Formula & Space group & Theory & Raman scattering efficiency of the strongest peak above 50 cm⁻¹ (HSE06) [10⁻⁹ per cm and steradian] & HSE06-calculated total Raman efficiency S$_{tot}$ for shifts above 50 cm⁻¹ without LO lines [10⁻⁹ per cm and steradian] & Area of the most intense Raman band as a percentage of the total spectral area (HSE06) [%] & Highest zone-centre vibrational wavenumber from HSE06, excluding the LO shift [cm^-1] \\
\hline
GdO$_{16}$PaZr$_{6}$ & I-4m2 & HSE06 hybrid DFT & 159.8 & 803.4 & 20 & 732 \\